Simulation summary

## CoPt2Zn (space group P4mm)
r²SCAN results
magnetization M: 0.51 μ_B/atom

## hexagonal Ni5Cu (space group P-6m2, #187)
PBEsol+SOC results
magnetization M: 0.47 μ_B/atom

## tetragonal Mn3N2 (space group I4/mmm, #139)
PBEsol+SOC results
magnetization M: 1.30 μ_B/atom

## orthorhombic Ba4MnCuSi6 (space group Fmm2, #42)
AM05 results
remark: not the ground state
magnetization M: 0.30 μ_B/atom

## TiFe2Al (space group P4/mmm)
HSE06 results
remark: doubtful
magnetization M: 0.69 μ_B/atom
lab value: TiFe2Al (phase not stated): saturation moment per atom = 0.0275 μB (4.2 K)

## orthorhombic Cu3SeF8 (space group C222, #21)
r²SCAN results
magnetization M: 0.08 μ_B/atom

## monoclinic Ca2IrInO6 (space group C2/m, #12)
OFR2 results
magnetization M: 0.20 μ_B/atom

## hexagonal NbMnAl (space group P63/mmc, #194), alternating spin-up and spin-down (11-20) planes
MS0 results
magnetization M: 0.00 μ_B/atom